Calculated properties

- CaAu$_{2}$ZnAl$_{2}$ (space group #164): r2SCAN width of the hyperbolic region 0.58 eV, interband ε$_{2}$ averaged over 800–2500 nm 25
- Y$_{2}$MgPt$_{2}$ (space group #127): r2SCAN width of the hyperbolic region 0.00 eV, interband ε$_{2}$ averaged over 800–2500 nm 39
- Ag$_{2}$Zn$_{8}$Al$_{3}$ (space group #10): r2SCAN width of the hyperbolic region 0.00 eV, interband ε$_{2}$ averaged over 800–2500 nm 85
- CaCu$_{6}$Zn$_{6}$ (space group #71): r2SCAN width of the hyperbolic region 0.00 eV, interband ε$_{2}$ averaged over 800–2500 nm 65
- Ti$_{6}$TaIr$_{5}$ (space group #71): r2SCAN width of the hyperbolic region 0.00 eV, interband ε$_{2}$ averaged over 800–2500 nm 46
- CaIrZnSn (space group #36): r2SCAN width of the hyperbolic region 0.00 eV, interband ε$_{2}$ averaged over 800–2500 nm 33
- Ca5In2Sn (space group I4/mcm): r2SCAN width of the hyperbolic region 0.00 eV, interband ε$_{2}$ averaged over 800–2500 nm 22
- Sc$_{2}$Zn$_{5}$Al (space group #38): r2SCAN width of the hyperbolic region 0.00 eV, interband ε$_{2}$ averaged over 800–2500 nm 40